First-principles data

## ordered Ba0.5Ca0.5TiO3(102) surface (space group Amm2, No. 38)
DFT (r2SCAN) results
surface energy per unit area: 1.15 J/m2

## Cr3Si-type SnMo3(110) surface
DFT (PBEsol) results
surface energy per unit area: 2.52 J/m2